Calculated properties

Formula & Case & Method & Remark & Segregation energy from the film's middle (negative if favorable) [eV per La] \\
\hline
freestanding (010)-oriented Hf$_{0.5}$Zr$_{0.5}$O$_2$ thin film 6 cation layers thick, cut from the ferroelectric orthorhombic Pca2_1 phase & polar axis c, Hf and Zr in alternate planes, 2×1 cell, bare, doped with 1 La for Hf and 1 interstitial H per 53 Å² cell, dopants in the second cation layer & one-shot HSE06 on r2SCAN+rVV10 orbitals and geometries & the same calculation in r2SCAN+rVV10 missed its lab check; the doped film is only metastable with the dopants in the middle; includes a lasting rearrangement of the host with the dopants in the middle & -0.628 \\
free-standing (001) slab of monoclinic (P21/c) ZrO$_2$ with 6 cation layers & 2×1 cell, bare, doped with 1 La for Zr and 1 interstitial H per 54 Å² cell, dopants in the outermost cation layer & r2SCAN on r2SCAN+rVV10 geometries & the same calculation in r2SCAN+rVV10 missed its lab check & -2.196 \\